Calculated properties

Calculations on O interface diffusion at the Ru(0001) ∥ TiN(111) CSL interface (N termination) (16:13 heterointerface supercell, azimuthal angle 13.9°, misfit strain of 0.3% and 0.3% accommodated in TiN) with RPBE (remark: the same calculation in r2SCAN missed its lab check; an idealized interface) yield a ΔE_sub of O relative to the most stable O state there of 0.00 eV.
With RPBE+D4, we obtain for O diffusion along the coincidence interface of Ir(111) with two sheets of graphene (surface cell ratio 13:16, relative rotation 13.9°, residual graphene strain -0.5% / -0.5%) (remark: the same calculation in r2SCAN missed its lab check; an idealized interface) a ΔE_sub of O relative to the most stable O state there of 1.69 eV and a ΔE(O_i) relative to the most stable O state there of 0.00 eV.
With PBEsol, we obtain for O diffusion along the Σ19 (331)[1-10] symmetric tilt grain boundary in fcc Cu (remark: the same calculation in r2SCAN missed its lab check) a ΔE_sub of O relative to the most stable O state there of 0.48 eV and a ΔE(O_i) relative to the most stable O state there of 0.00 eV.